Crystal  Space group  System  Theory  Remark  Result  measured
TaRuCoAl  Pmmm  -  BEEF-vdW  -  D(E) averaged from about 0.2 eV below to about 0.2 eV above E_F 0.569 states/eV per atom; Fermi-surface average of v_F 3.351 10⁵ m/s; degree of spin polarisation around E_F 46.72 %; maximum site-projected spin moment 0.699 μ_B; magnetocrystalline anisotropy energy (positive for an easy axis) 0.084 meV/atom; MAE per unit volume (positive for easy-axis anisotropy) 0.988 MJ/m³  -
monoclinic CoIrAl₂Cu₂  C2/m, #12  -  PBEsol+SOC  doubtful: the cells may differ in a second way, such as a distortion that only some of them made, so their differences needn't come from the stated change  D(E) averaged from about 0.2 eV below to about 0.2 eV above E_F 0.561 states/eV per atom  -
InAuAs2  C2/m  +1.6% biaxial strain in the (001) plane, other dimensions held  WC  -  D(E) averaged from about 0.2 eV below to about 0.2 eV above E_F 0.257 states/eV per atom; Fermi-surface average of v_F 8.555 10⁵ m/s  -
monoclinic La₃Ru₂Si₃  C2/m, #12  -  r2SCAN+D3(BJ)  -  D(E) averaged from about 0.2 eV below to about 0.2 eV above E_F 0.402 states/eV per atom  -
cubic NbCo₄Al  F4̄3m, #216  -  hybrid DFT (HSE06)  -  D(E) averaged from about 0.2 eV below to about 0.2 eV above E_F 0.564 states/eV per atom; arithmetic mean of the Voigt and Reuss shear moduli 92.28 GPa; E_Hill 245.7 GPa; elastic stiffness coefficient c11 350.2 GPa; elastic stiffness coefficient c12 189.3 GPa; elastic stiffness coefficient c44 101.1 GPa  -
orthorhombic Ba₃C  Cmme, #67  in the Ba₃O lattice  r2SCAN+D3(BJ)  -  D(E) averaged from about 0.2 eV below to about 0.2 eV above E_F 1.065 states/eV per atom  -
URhAl  P-62m  +0.75% uniaxial strain along [0001]  DFT-PBEsol  -  D(E) averaged from about 0.2 eV below to about 0.2 eV above E_F 1.677 states/eV per atom; degree of spin polarisation around E_F 49.98 %; maximum site-projected spin moment 1.567 μ_B; strain energy per atom 0.344 meV/atom; uniaxial stress σ (positive in tension) 0.883 GPa  unstrained URhAl (ZrNiAl type, P-62m): ordered moment 0.94 μB (for U, polarized neutron diffraction)
MgCoPI  Pmm2  -  DFT-PBEsol  doubtful: it relaxed to a cell whose proportions differ from the given one's by over 8%  D(E) averaged from about 0.2 eV below to about 0.2 eV above E_F 0.662 states/eV per atom; Fermi-surface average of v_F 3.454 10⁵ m/s; degree of spin polarisation around E_F -14.18 %; maximum site-projected spin moment 1.275 μ_B  -
hexagonal CdGa₂HfO₆  P6̄m2, #187  -  hybrid DFT (HSE06)  -  D(E) averaged from about 0.2 eV below to about 0.2 eV above E_F 0.075 states/eV per atom  -
orthorhombic PdNi₂B  Cmcm, #63  -  DFT (r2SCAN)  -  D(E) averaged from about 0.2 eV below to about 0.2 eV above E_F 0.593 states/eV per atom  -
IrCoIn2  P4/mmm  -  WC  -  D(E) averaged from about 0.2 eV below to about 0.2 eV above E_F 0.398 states/eV per atom; Fermi-surface average of v_F 4.826 10⁵ m/s; degree of spin polarisation around E_F 16.60 %; maximum site-projected spin moment 0.666 μ_B  -
tetragonal MnNiS₂  P4̄m2, #115  -  DFT (LDA)  -  D(E) averaged from about 0.2 eV below to about 0.2 eV above E_F 0.565 states/eV per atom; Fermi-surface average of v_F 2.966 10⁵ m/s  -
tetragonal V₃PdCu  I4mm, #107  biaxially strained by -3% in the (001) plane  vdW-DF2  -  D(E) averaged from about 0.2 eV below to about 0.2 eV above E_F 0.957 states/eV per atom  -
Fe3Ir  P4/mmm  +2.4% biaxial strain in the (001) plane  PBEsol+SOC  -  D(E) averaged from about 0.2 eV below to about 0.2 eV above E_F 0.776 states/eV per atom; maximum site-projected spin moment 2.716 μ_B; maximum absolute m_orb over all atomic sites 0.102 μ_B  -
rhombohedral Co₃Ge₂S₂  R3̄m, #166  +6.75% shear deformation between [0001] and [11̄00]  DFT (LDA)  -  D(E) averaged from about 0.2 eV below to about 0.2 eV above E_F 0.632 states/eV per atom; degree of spin polarisation around E_F 11.77 %; maximum site-projected spin moment 0.138 μ_B; strain energy per atom 14.78 meV/atom; shear stress τ 5.372 GPa  -
orthorhombic Ca₃Y  Cmmm, #65  at 8 GPa  DFT (r2SCAN)  doubtful  D(E) averaged from about 0.2 eV below to about 0.2 eV above E_F 1.271 states/eV per atom  -
tetragonal Ti₂TaSn  P4₂/mmc, #131  -  r2SCAN+SOC  -  D(E) averaged from about 0.2 eV below to about 0.2 eV above E_F 1.512 states/eV per atom  -
Ti5N4  R-3m  -  v2-sregTM  -  D(E) averaged from about 0.2 eV below to about 0.2 eV above E_F 0.657 states/eV per atom  -
trigonal Cu₂Al₃  P3̄m1, #164  biaxially strained by +1.6% in the (101̄0) plane  hybrid DFT (HSE06)  -  D(E) averaged from about 0.2 eV below to about 0.2 eV above E_F 0.200 states/eV per atom  -
trigonal K₂AlF₆  P3̄m1, #164  -  DFT (LDA)  -  D(E) averaged from about 0.2 eV below to about 0.2 eV above E_F 1.404 states/eV per atom  -
trigonal Ge₃S₄Te₂  P3m1, #156  biaxially strained by +0.5% in the (0001) plane  HSE06+D3(BJ)  -  D(E) averaged from about 0.2 eV below to about 0.2 eV above E_F 0.382 states/eV per atom  -
trigonal MgLaNi₂Sb₂  P3̄m1, #164  -  WC  -  D(E) averaged from about 0.2 eV below to about 0.2 eV above E_F 0.523 states/eV per atom  -
hexagonal FeS (iron monosulfide)  P6̄m2, #187  in the TiS lattice  LDA (VWN)  -  D(E) averaged from about 0.2 eV below to about 0.2 eV above E_F 0.862 states/eV per atom; Fermi-surface average of v_F 3.487 10⁵ m/s; degree of spin polarisation around E_F -15.52 %; maximum site-projected spin moment 2.555 μ_B  unstrained FeS (hexagonal): ordered moment 4 μB (for Fe, neutron diffraction)
tetragonal ScIrRuB₂  I4̄m2, #119  -  r2SCAN+rVV10  -  D(E) averaged from about 0.2 eV below to about 0.2 eV above E_F 0.323 states/eV per atom  -
Zr2PdMn3Al2  P3m1  -  r2SCAN+rVV10  -  D(E) averaged from about 0.2 eV below to about 0.2 eV above E_F 0.451 states/eV per atom; degree of spin polarisation around E_F -30.88 %; maximum site-projected spin moment 3.878 μ_B  -
tetragonal TaMn₂P₂  I4/mmm, #139  -  DFT (r2SCAN)  -  D(E) averaged from about 0.2 eV below to about 0.2 eV above E_F 0.797 states/eV per atom  -
tetragonal Mn₂IrCo₂PdGa₂  P4̄m2, #115  biaxially strained by -1.2% in the (001) plane  DFT-PBEsol  -  D(E) averaged from about 0.2 eV below to about 0.2 eV above E_F 0.387 states/eV per atom; degree of spin polarisation around E_F 58.10 %; maximum site-projected spin moment 3.206 μ_B; strain energy per atom 2.162 meV/atom; mean in-plane stress σ_∥ (positive = tensile) -2.043 GPa  -
tetragonal Ta₅WCo₄  P4/mmm, #123  in the Ta₅WMo₄ lattice  HISS  -  D(E) averaged from about 0.2 eV below to about 0.2 eV above E_F 0.299 states/eV per atom; degree of spin polarisation around E_F 57.28 %; maximum site-projected spin moment 1.959 μ_B  -
orthorhombic Ni₂AuSn  Ama2, #40  at 4 GPa  DFT (LDA)  -  D(E) averaged from about 0.2 eV below to about 0.2 eV above E_F 0.654 states/eV per atom  -
trigonal Fe₃Co₄Ge₂  P3̄m1, #164  -  hybrid DFT (HSE06)  -  D(E) averaged from about 0.2 eV below to about 0.2 eV above E_F 0.175 states/eV per atom; degree of spin polarisation around E_F 7.93 %; maximum site-projected spin moment 3.337 μ_B  -
tetragonal VPt₃Zn₂  P4/mmm, #123  biaxially strained by -1.6% in the (001) plane  DFT-PBEsol  -  D(E) averaged from about 0.2 eV below to about 0.2 eV above E_F 0.484 states/eV per atom; strain energy per atom 7.723 meV/atom; mean in-plane stress σ_∥ (positive = tensile) -5.649 GPa  -
trigonal TiPtSe₂Te₂  P3m1, #156  -  TM  -  D(E) averaged from about 0.2 eV below to about 0.2 eV above E_F 0.336 states/eV per atom  -